hexagonal GaMn3
functional: r2SCAN
shear elastic modulus: 61 GPa
Young's modulus E: 148 GPa

HfCr2InK2Se8 (space group C2/m, #12)
functional: r2SCAN
shear elastic modulus: 14 GPa
Young's modulus E: 36 GPa

Al3AgBa (space group I4mm, #107)
functional: r2SCAN
shear elastic modulus: 33 GPa
Young's modulus E: 83 GPa

LiVO4H2 (space group P1, #1)
functional: r²SCAN+rVV10
shear elastic modulus: 12 GPa
Young's modulus E: 33 GPa

MnSiO3 (manganese(II) metasilicate) (space group P21/c, #14)
functional: r²SCAN+U
shear elastic modulus: 48 GPa
Young's modulus E: 121 GPa

ordered Hg0.5Cd0.5Te0.2Se0.2S0.6 (space group I-4, #82)
functional: r²SCAN+rVV10
shear elastic modulus: 14 GPa
Young's modulus E: 39 GPa

ScSiTe (space group P-3m1, #164)
functional: r²SCAN+rVV10
shear elastic modulus: 19 GPa
Young's modulus E: 49 GPa

BiZr (space group P63/mmc, #194)
functional: r²SCAN+rVV10
shear elastic modulus: 39 GPa
Young's modulus E: 102 GPa

Ti2PbO6 (space group C2/m, #12)
functional: r2SCAN
shear elastic modulus: 65 GPa
Young's modulus E: 173 GPa

BaHfZrOs3PtAl2 (space group Pmmn)
functional: PBEsol
shear elastic modulus: 47 GPa
Young's modulus E: 116 GPa

Al2GaNb (space group I4/mmm, #139)
functional: r2SCAN
shear elastic modulus: 111 GPa
Young's modulus E: 263 GPa

Fe2As (diiron arsenide) (space group R-3m, #166)
functional: r2SCAN
shear elastic modulus: 50 GPa
Young's modulus E: 130 GPa

ordered Mg0.75Zn0.25Te (space group P-43m, #215)
functional: r2SCAN
shear elastic modulus: 16 GPa
Young's modulus E: 41 GPa

Zr3Sc8Na3S16 (space group R3m, #160)
functional: PBEsol
shear elastic modulus: 40 GPa
Young's modulus E: 99 GPa

Cu2Mg10Zn13Te24 (space group Pm)
functional: r2SCAN
shear elastic modulus: 19 GPa
Young's modulus E: 49 GPa

Bi9Lu6PbTe24 (space group Cm, #8)
functional: r²SCAN+rVV10
shear elastic modulus: 16 GPa
Young's modulus E: 41 GPa

Sc4RbB6O2 (space group R-3m, #166)
functional: r²SCAN+rVV10
shear elastic modulus: 130 GPa
Young's modulus E: 307 GPa

ZnRu2Ta (space group Fm-3m, #225)
functional: r2SCAN
shear elastic modulus: 96 GPa
Young's modulus E: 255 GPa

FeTaSb7B7F64 (space group Pm, #6)
functional: r²SCAN+rVV10
shear elastic modulus: 10 GPa
Young's modulus E: 25 GPa

PtSbAs (space group P213, #198)
functional: r²SCAN+rVV10
shear elastic modulus: 84 GPa
Young's modulus E: 210 GPa

Sc7HfV7O28(CO4) (space group Cm)
functional: r2SCAN
shear elastic modulus: 61 GPa
Young's modulus E: 163 GPa

NdAgCl4 (space group P-1)
functional: r²SCAN+rVV10
shear elastic modulus: 9 GPa
Young's modulus E: 24 GPa

Hf8PdGe4Te8 (space group R3m, #160)
functional: r2SCAN
shear elastic modulus: 20 GPa
Young's modulus E: 51 GPa

ZnV4Sb2 (space group I4/mcm, #140)
functional: r²SCAN+rVV10
shear elastic modulus: 65 GPa
Young's modulus E: 157 GPa

V7CdF16 (space group Immm, #71)
functional: r²SCAN+U
shear elastic modulus: 27 GPa
Young's modulus E: 76 GPa

InScAgLiO4 (space group P21/m, #11)
functional: r2SCAN
shear elastic modulus: 36 GPa
Young's modulus E: 97 GPa

PdNi5Ti2 (space group P3m1, #156)
functional: r2SCAN
shear elastic modulus: 100 GPa
Young's modulus E: 259 GPa

GaY5Te4 (space group C2/c, #15)
functional: r²SCAN+rVV10
shear elastic modulus: 37 GPa
Young's modulus E: 92 GPa

TlInB2O6 (space group R-3, #148)
functional: r2SCAN
shear elastic modulus: 60 GPa
Young's modulus E: 160 GPa

Pa3KO8 (space group R-3m, #166)
functional: r²SCAN+rVV10
shear elastic modulus: 51 GPa
Young's modulus E: 134 GPa

SnCa3O (space group P63/mmc, #194)
functional: r2SCAN
shear elastic modulus: 47 GPa
Young's modulus E: 110 GPa

Tc3As (space group C2/m)
functional: PBEsol
shear elastic modulus: 139 GPa
Young's modulus E: 358 GPa